First-principles data

1. gaseous GaCl2(NiPr2), name: dichloro(diisopropylamido)gallium: binary-encounter-Bethe (BEB) theory on G0W0 levels//ωB97X-D3(BJ) (remark: this method missed its lab check) σ_max (total electron-impact ionization) 28.8 Å²
2. gaseous TaH, name: tantalum monohydride: binary-encounter-Bethe (BEB) theory on G0W0 levels//ωB97X-D3(BJ) (remark: not checked against measurements; a ground state's spin is unsure) σ_max (total electron-impact ionization) 8.09 Å², electron kinetic energy at the ionisation cross-section peak (E_peak) 48 eV
3. gaseous WOCl4, name: tetrachlorooxotungsten: binary-encounter-Bethe (BEB) theory on G0W0 levels//ωB97X-D3(BJ) (remark: not checked against measurements) σ_max (total electron-impact ionization) 19.0 Å², electron kinetic energy at the ionisation cross-section peak (E_peak) 73 eV
4. gaseous Nb(tBu)F4, name: (tert-butyl)tetrafluoroniobium: binary-encounter-Bethe (BEB) theory on G0W0 levels//ωB97X-D3(BJ) (remark: not checked against measurements) σ_max (total electron-impact ionization) 19.6 Å², electron kinetic energy at the ionisation cross-section peak (E_peak) 92 eV
5. gaseous NbF3Cl2, name: dichlorotrifluoroniobium: binary-encounter-Bethe (BEB) theory on G0W0 levels//ωB97X-D3(BJ) (remark: not checked against measurements) σ_max (total electron-impact ionization) 13.5 Å², electron kinetic energy at the ionisation cross-section peak (E_peak) 90 eV
6. gaseous IrO2H2, name: dihydridodioxoiridium: binary-encounter-Bethe (BEB) theory on G0W0 levels//ωB97X-D3(BJ) (remark: not checked against measurements) σ_max (total electron-impact ionization) 9.18 Å², electron kinetic energy at the ionisation cross-section peak (E_peak) 88 eV
7. gaseous TiCl(NMe2)2, name: chlorobis(dimethylamido)titanium: binary-encounter-Bethe (BEB) theory on G0W0 levels//ωB97X-D3(BJ) (remark: not checked against measurements) σ_max (total electron-impact ionization) 24.9 Å², electron kinetic energy at the ionisation cross-section peak (E_peak) 73 eV
8. gaseous Bi(SiH3)3, name: tris(silyl)bismuth: binary-encounter-Bethe (BEB) theory on Hartree-Fock orbitals with an ωB97M-V threshold (remark: this method missed its lab check) σ_max (total electron-impact ionization) 18.6 Å²
9. gaseous ZrH(iPr)3, name: hydridotriisopropylzirconium: binary-encounter-Bethe (BEB) theory on Hartree-Fock orbitals with an ωB97M-V threshold (remark: not checked against measurements) σ_max (total electron-impact ionization) 30.0 Å², electron kinetic energy at the ionisation cross-section peak (E_peak) 72 eV
10. gaseous InMe2(OSiMe3), name: dimethyl(trimethylsiloxo)indium: binary-encounter-Bethe (BEB) theory on G0W0 levels//ωB97X-D3(BJ) (remark: this method missed its lab check) σ_max (total electron-impact ionization) 26.0 Å²
11. gaseous SnHBr3, name: tribromohydridotin: binary-encounter-Bethe (BEB) theory on Hartree-Fock orbitals with an ωB97M-V threshold (remark: this method missed its lab check) σ_max (total electron-impact ionization) 15.2 Å²
12. gaseous WH2F4, name: tetrafluorodihydridotungsten: binary-encounter-Bethe (BEB) theory on G0W0 levels//ωB97X-D3(BJ) (remark: not checked against measurements) σ_max (total electron-impact ionization) 9.73 Å², electron kinetic energy at the ionisation cross-section peak (E_peak) 107 eV
13. gaseous SnCl4(SMe2), name: tetrachloro(dimethyl sulfide)tin: binary-encounter-Bethe (BEB) theory on Hartree-Fock orbitals with an ωB97M-V threshold (remark: this method missed its lab check) σ_max (total electron-impact ionization) 24.0 Å²
14. gaseous AsH2(iPr), name: isopropylarsine: binary-encounter-Bethe (BEB) theory on G0W0 levels//ωB97X-D3(BJ) (remark: this method missed its lab check) σ_max (total electron-impact ionization) 14.0 Å²
15. gaseous SiH2(OSiMe3), name: dihydrido(trimethylsiloxo)silicon: binary-encounter-Bethe (BEB) theory on Hartree-Fock orbitals with an ωB97M-V threshold (remark: this method missed its lab check) σ_max (total electron-impact ionization) 16.6 Å²
16. gaseous BeI, name: beryllium monoiodide: binary-encounter-Bethe (BEB) theory on G0W0 levels//ωB97X-D3(BJ) (remark: this method missed its lab check) σ_max (total electron-impact ionization) 7.92 Å²
17. gaseous TeO2Br, name: bromodioxotellurium: binary-encounter-Bethe (BEB) theory on Hartree-Fock orbitals with an ωB97M-V threshold (remark: this method missed its lab check; its ionization threshold is unsure) σ_max (total electron-impact ionization) 9.72 Å²
18. gaseous AlCl(NHtBu), name: (tert-butylamido)chloroaluminium: binary-encounter-Bethe (BEB) theory on Hartree-Fock orbitals with an ωB97M-V threshold (remark: this method missed its lab check) σ_max (total electron-impact ionization) 18.6 Å²
19. gaseous W(CO)4(N2), name: tetracarbonyl(dinitrogen)tungsten: binary-encounter-Bethe (BEB) theory on G0W0 levels//ωB97X-D3(BJ) (remark: not checked against measurements) σ_max (total electron-impact ionization) 21.5 Å², electron kinetic energy at the ionisation cross-section peak (E_peak) 84 eV
20. gaseous AlCl(NHMe), name: chloro(methylamido)aluminium: binary-encounter-Bethe (BEB) theory on Hartree-Fock orbitals with an ωB97M-V threshold (remark: this method missed its lab check) σ_max (total electron-impact ionization) 11.3 Å²
21. gaseous SnBr2, name: tin dibromide: binary-encounter-Bethe (BEB) theory on Hartree-Fock orbitals with an ωB97M-V threshold (remark: this method missed its lab check) σ_max (total electron-impact ionization) 12.2 Å²
22. gaseous MgCl(NCO), name: chloro(isocyanato)magnesium: binary-encounter-Bethe (BEB) theory on Hartree-Fock orbitals with an ωB97M-V threshold (remark: this method missed its lab check) σ_max (total electron-impact ionization) 9.70 Å²
23. gaseous Ta(GeH3)Cl4, name: tetrachloro(germyl)tantalum: binary-encounter-Bethe (BEB) theory on G0W0 levels//ωB97X-D3(BJ) (remark: not checked against measurements) σ_max (total electron-impact ionization) 23.0 Å², electron kinetic energy at the ionisation cross-section peak (E_peak) 66 eV
24. gaseous AlCl(NiPr2), name: chloro(diisopropylamido)aluminium: binary-encounter-Bethe (BEB) theory on G0W0 levels//ωB97X-D3(BJ) (remark: this method missed its lab check) σ_max (total electron-impact ionization) 26.7 Å²